Calculated properties

When a (100) film of YCo2BGe (about 7 Å thick (on the ordered crystal's own axes), with Pt for the outermost Co) is calculated with optPBE-vdW, the computed Eg is 0.00 eV.

When a Zn dopant on a Ga site (Zn_Ga) in Zr5Ga2C3 (space group C2/m, no. 12) (1 out of 6) is calculated with PBEsol (remark: doubtful: it relaxed to a cell whose proportions differ from the given one's by over 8%), the electronic density of states near the Fermi level (within about 0.4 eV) is 0.394 states/eV per atom.

When a Cl dopant on a C site (Cl_C) (site 4 of 4) in ordered Ta1.75Nb0.25C (space group P3m1, no. 156) (1 out of 16) is calculated with HSE06, the computed E_LUMO − E_HOMO is 0.000 eV.

When MgZn3S2Te2 (space group Pm) is calculated with PET-OMat-S (machine-learned potential), the compression modulus is 48 GPa.

When MgYPd2 (space group P4/mmm, no. 123) is calculated with PET-OMat-S (machine-learned potential), the compression modulus is 85 GPa.

When Ni6In2SnSb (space group P2) is calculated with r²SCAN, the cell parameter a is 4.155 Å, the b is 7.198 Å and the cell parameter along the c axis is 5.141 Å.

When La26As13Te12Br (space group R3) is calculated with HSE06, the electronic density of states near the Fermi level (within about 0.4 eV) is 0.446 states/eV per atom.

When a Cl dopant on a S site (Cl_S) (next to 3 Cd) in PbCd3S4 (space group Cm, no. 8) (1 out of 16) is calculated with HSE06, the computed widest gap in the density of states around EF is 1.864 eV and the computed E_LUMO − E_HOMO is 0.000 eV.

When Ba2InO3F(100) (space group P4/nmm, no. 129) (film thickness 4.2 Å) is calculated with r²SCAN, the EA is 2.28 eV.

When Zr6C5(110) (space group C2/m, no. 12) (film thickness 4.7 Å) is calculated with HSE06, the computed Eg is 0.00 eV.

When Cd substituting for Au (site 1 of 3) in Y4Au3Al (space group Pmm2) (1 in 12) is calculated with r²SCAN, the electronic density of states near the Fermi level (within about 0.4 eV) is 0.776 states/eV per atom.

We ran PBEsol on AuSb(11-20) (space group R-3m, no. 166) (film thickness 6.1 Å) and found that its electronic density of states near the Fermi level (within about 0.2 eV) is 0.590 states/eV per atom.

We ran HSE06 on Zr8Ge2C3N3 (space group P-3m1, no. 164) and found that its electronic density of states near the Fermi level (within about 0.4 eV) is 0.255 states/eV per atom.

We ran vdW-DF3-opt2 on a neutral Pd interstitial in BaMgPdZn (space group R3m) (32-atom cell, from the pure elements) (remark: doubtful: it includes the strain energy of another functional's geometry) and found that its formation energy is -0.24 eV.

When ordered Cs3PSe2.5S0.5 (space group Cm, no. 8) is calculated with SCAN+rVV10 (remark: doubtful: it includes the strain energy of another functional's geometry), the mixing energy relative to Cs3PS3 and Cs3PSe3 in the R3m structure is 2.149 meV per atom.

When a neutral Ag antisite on the Ir site (Ag_Ir) in La2IrAgZn (space group P-1, no. 2) (30-atom simulation cell, with respect to the elemental phases) is calculated with MACE-MPA-0 (machine-learned potential), the formation energy is 1.21 eV.

We ran optB88-vdW on a Ta dopant on an Al site (Ta_Al) in NiAs-type AlAs (space group P63/mmc, no. 194) (1 out of 18) (remark: doubtful: it includes the strain energy of another functional's geometry) and found that its substitutional energy is 0.45 eV.

We ran GFN1-xTB (tight binding) on In3Al2GaP6 (space group Cm) and found that its longitudinal wave velocity of the polycrystalline aggregate is 5.433 km/s, its isotropic aggregate VS is 2.856 km/s and its Debye temperature from elastic wave velocities is 330.7 K.

In the lab, KBr (Fm-3m) shows a band gap of 7.5 eV (rock-salt, approximate). We ran GW (G₀W₀@r2SCAN) on rocksalt KBr and found that its computed min. direct gap is 6.948 eV and its optical transition energy (median) is 11.87 eV.

When Pd7Cu4In(001) (space group P-1, no. 2) (film thickness 13.2 Å) is calculated with optPBE-vdW, the electronic density of states near the Fermi level (within about 0.2 eV) is 0.469 states/eV per atom.

When the (001) surface of GeSi3 (space group Pmmn) (16.4 Å film, hydrogen-capped) is calculated with HSE06, the ionization potential (IP) is 5.12 eV.

We ran PBEsol on Co2Pt3Ni (space group P4/mmm) and found that its electronic density of states near the Fermi level (within about 0.4 eV) is 1.243 states/eV per atom, its spin polarisation in the vicinity of the Fermi level is -41.63 % and its largest local magnetic moment (spin contribution) is 1.907 μB.

When a Lu dopant on a Pt site (Lu_Pt) in PtAg3 (space group Pm-3m, no. 221) (1 out of 8) is calculated with PBEsol (remark: doubtful), the substitutional energy is -0.89 eV.

When MgSc4PtCu2(10-10) (space group R-3m, no. 166) (film thickness 5.4 Å) is calculated with r²SCAN, the surface energy σ is 1.42 J m⁻².

We ran PBEsol on Zr2N2O (space group I4/mmm, no. 139) and found that its atomic volume is 17.5 Å³/atom.

When a neutral Au antisite on the Pd site (Au_Pd) (4-fold site) in Ba2Pd3AuSn4 (space group P-4m2, no. 115) (30-atom simulation cell, with respect to the elemental phases) is calculated with PBEsol, the formation energy is 0.17 eV.

We ran r²SCAN on Sc5SiSe4 (space group I4/m) and found that its atomic volume is 20.5 Å³/atom.

We ran MACE-MPA-0 (machine-learned potential) on ScMo2AlIn3 (space group Fmm2) and found that its isotropic aggregate VS is 2.537 km/s and its Debye temperature from elastic wave velocities is 315.4 K.

We ran SevenNet-0+D3(BJ) (machine-learned potential) on ordered ZrSe0.5S0.5 (space group Pc, no. 7) and found that its atomic volume is 18.6 Å³/atom.

We ran HSE06 on MnIr5Sn6 (space group P321, no. 150) (dopants on mutually distant sites) (remark: doubtful: it includes the strain energy of another functional's geometry) and found that its pair interaction energy E_int (negative values indicate attraction) is 0.132 eV.

When a sheet of Hf2TaS3Te3 (space group Cm, no. 8) (2-layer-thick film) is calculated with HSE03, the computed Eg is 0.00 eV.

When Al substituting for Ge in Mn2CoGe (space group F-43m) (1 in 8) is calculated with PBEsol (remark: doubtful), the substitutional energy is -0.41 eV.